Simulation summary

amorphous In-Ga-Zn-O (In:Ga:Zn = 1:1:4), Ga atom (bonded to 4 O; 3.44 Å from the defect) at interstitial H (charge -1; as H on metal; nearest metals In at 1.8 Å, In at 2.1 Å, Zn at 2.2 Å, Zn at 2.4 Å and Zn at 3.2 Å)
functional: HSE06 on r2SCAN geometries
remark: such values missed their lab check; a learned potential made the glass; usually not the lowest form at this charge
NQCC C_Q for Ga-71: -14.3 MHz

a-GaZnO (Ga:Zn = 1:1), Ga atom (bonded to 5 O; 3.35 Å from the defect) at an O vacancy holding one H (charge -1; as H on metal; the missing O was bonded to 1 Ga and 3 Zn; nearest metals Zn at 1.7 Å, Zn at 1.9 Å, Ga at 2.2 Å, Zn at 2.6 Å and Ga at 3.2 Å)
functional: HSE06 on r2SCAN geometries
remark: such values missed their lab check; a learned potential made the glass; metals trap two of the electrons; the sign means little, as η is near 1
NQCC C_Q for Ga-71: 8.3 MHz

amorphous Ga-Zn oxide (Ga:Zn = 1:2), Ga atom (bonded to 4 O at 1.81 to 1.91 Å), defect-free, quenched sample 3
functional: r²SCAN
remark: such values missed their lab check; a learned potential made the glass
NQCC C_Q for Ga-71: -21.8 MHz
η$_{Q}$: 0.33

amorphous In-Ga oxide (In:Ga = 1:2), Ga atom (bonded to 5 O at 1.85 to 2.04 Å), defect-free, quenched sample 6
functional: r²SCAN
remark: such values missed their lab check; a learned potential made the glass
NQCC C_Q for Ga-71: 12.6 MHz
η$_{Q}$: 0.88

amorphous In-Ga oxide (In:Ga = 1:5), Ga atom (bonded to 5 O at 1.91 to 2.05 Å), defect-free, quenched sample 3
functional: HSE06 on r2SCAN geometries
remark: such values missed their lab check; a learned potential made the glass
NQCC C_Q for Ga-71: 22.3 MHz

amorphous In-Ga-Zn-O (In:Ga:Zn = 2:1:2), Ga atom (bonded to 4 O at 1.80 to 1.88 Å), quenched structure 6, no defects
functional: HSE06 on r2SCAN geometries
remark: such values missed their lab check; a learned potential made the glass
NQCC C_Q for Ga-71: -16.7 MHz

a-GaZnO (Ga:Zn = 2:1), Ga atom (bonded to 4 O; 3.18 Å from the defect) at interstitial H (charge -1; as H on metal; nearest metals Ga at 1.6 Å, Zn at 1.8 Å, Ga at 2.9 Å, Ga at 3.2 Å and Zn at 3.2 Å)
functional: LAK on r2SCAN geometries
remark: such values missed their lab check; a learned potential made the glass; usually not the lowest form at this charge
NQCC C_Q for Ga-71: 11.8 MHz

amorphous In-Ga-Zn-O (In:Ga:Zn = 1:4:1), Ga atom (bonded to 4 O at 1.80 to 1.87 Å) (the higher in coupling of 2 such), quenched structure 6, no defects
functional: r²SCAN
remark: such values missed their lab check; a learned potential made the glass
NQCC C_Q for Ga-71: 18.1 MHz
η$_{Q}$: 0.22

amorphous In-Ga-Zn-O (In:Ga:Zn = 2:1:3), Ga atom (bonded to 4 O; to 5 O without the defect; 2.28 Å from the defect) at an O vacancy (charge +2; the missing O was bonded to 1 In, 1 Ga and 2 Zn; nearest metals Zn at 2.2 Å, Ga at 2.3 Å, Zn at 2.4 Å, In at 2.6 Å and Zn at 3.4 Å)
functional: r²SCAN
remark: such values missed their lab check; a learned potential made the glass
NQCC C_Q for Ga-71: 17.6 MHz
η$_{Q}$: 0.84

amorphous In-Ga-Zn-O (In:Ga:Zn = 3:1:1), Ga atom (bonded to 4 O; 2.91 Å from the defect) at an O vacancy holding one H (charge +1; as H on metal; the missing O was bonded to 3 In and 1 Zn; nearest metals In at 2.1 Å, In at 2.2 Å, Zn at 2.2 Å, In at 2.4 Å and Ga at 2.9 Å)
functional: r²SCAN
remark: such values missed their lab check; a learned potential made the glass
NQCC C_Q for Ga-71: -13.2 MHz
η$_{Q}$: 0.26

amorphous Ga-Zn oxide (Ga:Zn = 5:1), Ga atom (bonded to 5 O at 1.93 to 1.99 Å), defect-free, quenched sample 4
functional: r²SCAN
remark: such values missed their lab check; a learned potential made the glass
NQCC C_Q for Ga-71: 22.8 MHz
η$_{Q}$: 0.39

a-InGaO (In:Ga = 1:1), Ga atom (bonded to 5 O; 2.61 Å from the defect) at an O vacancy with one H 2.4 Å away (charge -1; as H on metal; the missing O was bonded to 1 In and 2 Ga; the metals nearest to the vacant site are Ga at 1.3 Å, In at 1.9 Å, Ga at 2.2 Å, Ga at 3.6 Å and In at 3.6 Å)
functional: LAK on r2SCAN geometries
remark: such values missed their lab check; a learned potential made the glass; metals trap two of the electrons, and in HSE06 such forms are almost never as stable as charge +1
NQCC C_Q for Ga-71: -20.5 MHz